a free-standing (101) film of 6 cation layers cut from polar orthorhombic (Pca21) Hf0.5Zr0.5O2, polar axis c, Hf and Zr in alternate planes, bare / PBEsol on r2SCAN+rVV10 geometries (remark: not checked against measurements; it may have no barrier to the lower form; only metastable) / vacuum level step across the film (positive-polarization side minus negative-polarization side): -0.80 eV